NiRu3P4 (space group No. 6) by r2SCAN meta-GGA => elastic constant (C46) 5.3 GPa
Y4PdPt3 (space group No. 6) by r2SCAN meta-GGA => unscreened plasma energy of free electrons 3.73 eV, least unscreened plasma energy over polarisations 3.05 eV, lowest plasmon 12.30 eV, sunlight absorbed by an opaque piece 45 %, daylight through a 10 nm film 33 %, width of hyperbolic range 0.00 eV